Calculated properties

We ran HSE06-D3//r²SCAN+rVV10 on SO2Cl2 on α-cristobalite SiO2(101) with 4.9 single silanols per nm² (molecular adsorption, coverage 0.61 nm⁻²) (remark: the same calculation in r2SCAN+rVV10 missed its lab check) and found that its binding energy to the surface (negative if bound) is -0.55 eV.
We ran HSE06-D3//r²SCAN+rVV10 on InCl3 precursor or reactant on an unpassivated β-Ga2O3(010) surface (molecular adsorption, coverage 0.73 nm⁻²) (remark: not checked against measurements; partly dissociated, with a bond stretched by over 18%; counts from the monomer, though the vapour can be largely dimers; the surface is metastable, as it has a lower form; a bond of the surface opens) and found that its binding energy to the surface (negative if bound) is -3.88 eV.
We ran ωB97M-V//r²SCAN+rVV10 on SiMe3Cl adsorbed on hydroxylated bixbyite In2O3(111), with 3.4 bridging OH per nm² (molecular adsorption, coverage 0.56 nm⁻²) (remark: not checked against measurements; at best metastable, as a reacted form is lower in r2SCAN+rVV10) and found that its binding energy to the surface (negative if bound) is -0.70 eV.
We ran RPBE//rev-vdW-DF2 on CH3 on Ru(0001) with 5.9 preadsorbed I atoms per nm² (surface cell area 1.02 nm²) (remark: the same calculation in rev-vdW-DF2 missed its lab check on clean surfaces) and found that its ΔE_ads (negative for stable adsorption) is -1.29 eV and its weakening of adsorption relative to the clean surface (positive if weaker) is 0.49 eV.
We ran rev-vdW-DF2 on HfCp2Me2 adsorbed on bare Cu(111) (molecular adsorption, coverage 1.14 nm⁻²) (remark: the same calculation in r2SCAN+rVV10 missed its lab check) and found that its binding energy to the surface (negative if bound) is -0.71 eV.
When NH3 adsorbed on hydroxylated m-HfO2(001), 7.6 bridging OH nm⁻² (molecular adsorption, coverage 0.95 nm⁻²) is calculated with RPA+rSE@PBEsol//r²SCAN+rVV10 (remark: not checked against measurements), the binding energy to the surface (negative if bound) is -1.19 eV.
When EtOH adsorbed on Ge(100)-(2×1), with one Cl on each dimer atom (coverage 0.78 per nm², intact) is calculated with RPBE-D3//r²SCAN+rVV10 (remark: not checked against measurements), the binding energy to the surface (negative if bound) is -0.29 eV.
When WF6 on TiN(111) capped by 1 ML O in the N lattice sites of the next layer (molecular adsorption, coverage 1.08 nm⁻²) is calculated with rev-vdW-DF2 (remark: not checked against measurements; an idealized termination), the binding energy to the surface (negative if bound) is -0.24 eV.